Computed values

V₃W₃Si₂ (R32) by r²SCAN -> reflectivity at 450 nm 57 %, reflectivity at 550 nm 59 %, reflectivity at 633 nm 59 %, reflectivity at 650 nm 59 %
α-Zr(SO₄)₂ by r²SCAN -> bulk elastic modulus 83 GPa